[HSE06] orthorhombic BiFrPb in Imm2, no. 44, (010) slab, 10.8 Å thick: E_vac − E_CBM = 2.6 eV